DFT results

r2SCAN+rVV10 gives Cs2Gd7SiCl18 (R-3) a shortest Gd–Cl distance of 2.67 angstrom, a shortest Gd–Si distance of 2.81 angstrom and a shortest Cs–Cl distance of 3.68 angstrom.